crystal; symmetry; system; method; remark; result
TiN (titanium mononitride); No. 225; freestanding 1.06 nm (100) film, 5 atomic layers; RPBE on rescaled r²SCAN geometries; not checked against measurements; "excess energy over the bulk crystal (0 K) 0.117 eV/atom; excess energy per nominal surface area (0 K) 1.02 J/m²"
reaction Ir(acac)3* → Ir(acac)2* + acac* on Si-terminated IrSi(011) (axes b < a < c); -; acac: acetylacetonate; harmonic transition-state theory on RPBE//rev-vdW-DF2; DFT didn't follow the whole path; "log10 of the backward rate constant in s⁻¹ (300 °C, per site at unit coverages) -22.8; log10 of the reaction probability per collision from the gas (300 °C) -27.1"
gas-phase reaction LaPh3 → LaPh2 + Ph; -; -; a collision-limit estimate on PBE0-D3(BJ); not checked against measurements; "log10 of an upper bound on the high-pressure rate constant in s⁻¹ (200 °C) -15.7; log10 of an upper bound on the high-pressure rate constant in s⁻¹ (300 °C) -9.7; log10 of an upper bound on the high-pressure rate constant in s⁻¹ (400 °C) -5.4"
AlN(0001) slab in which three of every four top aluminum atoms carry NH2 and the fourth carries NH3; -; reaction N-H* + RuCpEt(CO)2 → N-Ru(C5H5)(CO)2* + C2H6 (RuCpEt(CO)2 = dicarbonyl(cyclopentadienyl)(ethyl)ruthenium), 1.00 nm² cell, gas at 10 Pa; transition-state theory on HSE06-D3(BJ)//r²SCAN+rVV10; "r2SCAN+rVV10 missed its lab check on sticking probabilities; a lower path may exist; the polar slab has an unscreened field; with estimated vibrations"; log10 of the rate constant of the reaction from the adsorbed state in s⁻¹ (250 °C) -13.9
a free-standing (-111) film of 6 cation layers cut from monoclinic (P21/c) ZrO2; -; bare, doped with 1 Ti for Zr per 44 Å² cell, dopants in the middle layers; r²SCAN+rVV10; not checked against measurements; "solution energy (taking up rutile TiO2 and giving off monoclinic ZrO2) 0.394 eV per Ti; magnitude of the change on doping in the vacuum-level step 0.08 eV"
SiHI3 on Si-terminated hexagonal MoSi2(10-11); -; -; r²SCAN+rVV10//rev-vdW-DF2; the same calculation in rev-vdW-DF2 missed its lab check; "adsorption energy (negative if bound) -0.70 eV; formation energy (against HI(g), SiH4(g) and H2(g)) -2.81 eV"
amorphous WO3 with 4.1 OH per nm² (a model of tungsten's native oxide); -; "reaction MoCl5 → MoCl4* + Cl* at a full inhibitor layer of butanethiol (bound by BuSH + OH* → C4H9S* + H2O; 4.1 per nm²), less one molecule per cell,, 1.46 nm² cell"; rev-vdW-DF2//r²SCAN+rVV10; "not checked against measurements; a product has no bond to the surface, and might desorb; one patch of a glass that a learned potential made"; reaction energy (from the separated reactants to the adsorbed products) -1.12 eV
InGaZnO4 in the amorphous phase; -; "O atom (bonded to 1 In and 2 Ga; 3.76 Å from the defect) at an O vacancy holding one H (charge -1; as H on metal; the missing O was bonded to 3 In and 1 Zn; nearest metals Zn at 1.6 Å, In at 1.9 Å, In at 2.4 Å, In at 2.4 Å and Ga at 3.5 Å)"; r²SCAN; "not checked against measurements; a learned potential made the glass; metals trap two of the electrons, and in HSE06 such forms are almost never as stable as charge +1; without the cell's charged background, about 0.2 eV higher per unit of positive charge; with the core hole its sign may differ"; "initial-state O 1s binding-energy shift (relative to its element's mean in the defect-free film) -0.31 eV; initial-state O 1s binding-energy shift (relative to the same atom without the defect) -0.36 eV"
excess oxygen atom in a-Ru70Ta30; -; in one cell, at the highest saddle of the easiest endless path, with nearby atoms Ru 1.99, Ru 2.03, Ru 2.04, Ta 2.16, Ta 2.65 Å away, without zero-point energy; RPBE on rescaled r²SCAN geometries; "not checked against measurements; a most stable site has a host atom moved to another place, and a lower one may have been missed; for H in metallic glasses such barriers are mostly above the measured ones; a learned potential made the glass"; activation energy of diffusion 2.05 eV
first intermediate in the aqueous cleavage of the Si-O bond of Si(CH3)(OH)2-OH (a cluster model of a low-k organosilicate) by H3PO4; -; "3 further explicit waters, etchant at 1 mol/L, associative path; at this point: adduct"; ωB97M-V/SMD//B3LYP-D4; -; "Si-O Wiberg bond order (bond to the leaving group) 0.68; intrinsic atomic orbital charge on the central Si 1.78 e; intrinsic atomic orbital charge on the leaving O -0.86 e"
gaseous CuBr2; -; -; PBE0-D3(BJ); -; "Cu-Br distance (centre to ligand) 2.177 Å; intrinsic atomic orbital charge on the central Cu 0.89 e; Bader charge on the central Cu 0.76 e"
the gas-phase dissociation WO3 → WO2 + O; -; -; B2GP-PLYP-D3(BJ)//ωB97X-D3(BJ); not checked against measurements; bond dissociation energy at 0 K 6.34 eV
β-Si3N4(0001) (6.0 NH2/nm², 6.0 NH/nm²); -; Al atom (bonded to 3 N, and to N of the surface) of intact adsorbed Al(NMe2)3, coverage 0.67 per nm²; r²SCAN ΔSCF on r²SCAN+rVV10 geometries; not checked against measurements; "core-level Al 2p3/2 binding-energy shift (relative to Al bonded to 3 N in gaseous Al(NMe2)3) -2.04 eV; initial-state part of the Al 2p3/2 shift (relative to Al bonded to 3 N in gaseous Al(NMe2)3) -1.17 eV; final-state (screening) part of the Al 2p3/2 shift (relative to Al bonded to 3 N in gaseous Al(NMe2)3) -0.87 eV"
amorphous Al2O3 film surface with an areal OH density of 7.2/nm²; -; "reaction Mo(CO)6 → Mo(CO)5* + CO at a full inhibitor layer of 1,2,4-triazole (bound by triazole + OH* → C2H2N3* + H2O; 2.7 per nm²), 1.11 nm² cell"; optB88-vdW//r²SCAN+rVV10; "not checked against measurements; one patch of a glass that a learned potential made; the slab has a lower form"; "transition-state energy (relative to the separated reactants) 0.51 eV; activation barrier (from the adsorbed state) 1.46 eV; reaction energy (from the separated reactants to the adsorbed products) 0.09 eV; reaction energy (from the separated reactants to the separated products) 0.44 eV"
amorphous SiO2 film surface with an areal OH density of 4.1/nm²; -; "reaction O-H* + Hf(NMe2)4 → O-Hf(NMe2)3* + HNMe2 (Hf(NMe2)4 = tetrakis(dimethylamido)hafnium) at a full inhibitor layer of CF3COOH (bound by CF3COOH + OH* → C2O2F3* + H2O; 3.4 per nm²), 1.45 nm² cell, gas at 10 Pa"; transition-state theory on r²SCAN+rVV10; "not checked against measurements; from a constrained structure, not a true saddle; one patch of a glass that a learned potential made; the slab has a lower form; with estimated vibrations"; "log10 of the net rate per site in s⁻¹, ignoring competing reactions (150 °C) -5.2; log10 of the net rate per site in s⁻¹, ignoring competing reactions (250 °C) -5.2; log10 of the net rate per site in s⁻¹, ignoring competing reactions (350 °C) -5.2"
loss of I⁻ from SiHClI on gas-phase electron attachment to leave neutral SiHCl; -; -; ωB97M-V//ωB97X-D3(BJ); not checked against measurements; thermochemical threshold energy at 0 K -1.22 eV
amorphous HfO2 film surface with an areal OH density of 6.7/nm²; -; full inhibitor layer of HCOOH (bound by HCOOH + OH* → CHO2* + H2O), 1.19 nm² cell, 6.7 molecules per nm²; r²SCAN+rVV10; one patch of a glass that a learned potential made; "highest occupied level of the slab (relative to vacuum) -5.99 eV; lowest unoccupied level of the slab (relative to vacuum) -2.49 eV"
hydroxylated monoclinic ZrO2(-111), with 4.5 bridging OH per nm², carrying the product of O-H* + RuO4 → O-RuO3(OH)*; -; reaction RuO3(OH)* + H2 → RuHO3* + H2O, 1.33 nm² cell; rev-vdW-DF2//r²SCAN+rVV10; not checked against measurements; "activation barrier (from the adsorbed state) 1.05 eV; transition-state energy (relative to the separated reactants) 0.98 eV; reaction energy (from the separated reactants to the adsorbed products) 0.15 eV; reaction energy (from the separated reactants to the separated products) 0.93 eV; reaction energy (from the separated reactants to the separated products, with the surface annealed) 0.36 eV; desorption energy of the gaseous product 0.79 eV"
undoped tetragonal Hf0.75Zr0.25O2 (P42/nmc) with charge-uncompensated vacancies on 3.12% of O sites; -; stress-free, one quasi-random Hf24Zr8O62 cell; r²SCAN+rVV10; "this method missed its lab check; functionals disagree widely"; "mean static permittivity (at fixed strain) 69.4; lowest principal static permittivity (at fixed strain) 17.6; middle principal static permittivity (at fixed strain) 93.8; highest principal static permittivity (at fixed strain) 96.8"
gaseous AsO2⁺; -; singlet, cation of: arsenic dioxide; ωB97X-D3(BJ); -; "Hirshfeld charge on the As atom 1.05 e; Hirshfeld charge on each O atom -0.03 e"
AuAl2; Fm-3m; C trapped at a vacancy of Au, C next to 6 Al; RPBE on rescaled r²SCAN geometries; not checked against measurements; "binding energy of interstitial C to the vacancy (positive if they attract, without zero-point energy) 2.14 eV; binding energy of interstitial C to the vacancy (positive if they attract, with zero-point energy from r2SCAN) 2.19 eV"
BP (boron phosphide); No. 216; (111) nanotwin three interplanar spacings thick, both faces together; r²SCAN; not checked against measurements; "fault energy 39.2 mJ/m²; fault energy before relaxation 53.6 mJ/m²"
otherwise clean Ge(111)2×2 with adatoms; -; reaction H* + H* → H2(g) (recombinative desorption) at an adatom and the nearest rest atom (Ge-H and Ge-H), 1.66 nm² cell; HSE06-D3(BJ)//r²SCAN+rVV10; "r2SCAN+rVV10 missed its lab check on barriers; other bonds change too"; "activation barrier 1.45 eV; reverse barrier (from the adsorbed products) 0.84 eV"
reaction N2* → 2 N* on Hf/N-terminated HfN(100); -; -; optB88-vdW//rev-vdW-DF2; "the same calculation in rev-vdW-DF2 missed its lab check; the program warned about an electronic state; a much lower path may exist; an earlier saddle may be higher"; "activation barrier from the adsorbed reactant 2.57 eV; energy of the transition state relative to the gas-phase reactant 1.82 eV"